DFT results

rhombohedral ZrCaN2 (space group R-3m) by r2SCAN, quasi-harmonic to first order → r2SCAN-calculated average linear thermal expansivity at T = 300 K 9.6 ppm/°C, average linear thermal expansion coefficient from 300 to 1000 K calculated with r2SCAN 10.8 ppm/°C, mode-averaged Grüneisen parameter at 300 K calculated with the r²SCAN functional 1.99, thermal pressure coefficient αK_T at 300 K calculated with r²SCAN 4.90 MPa/K